{"compound": "diamond cubic Si", "space_group": "Fd-3m, cubic", "system": "S_{Si}-C_{Si} complex, charge 0, atom: S with 3 Si at 2.30 to 2.31 Å, part of the defect", "method": "r²SCAN ΔSCF", "remark": "such values missed their lab check, which had only other elements; one k-point can split like atoms by about 0.3 eV", "S 2p BE shift due to initial-state effects, relative to the S-on-Si defect at q = 0 [eV]": -0.23}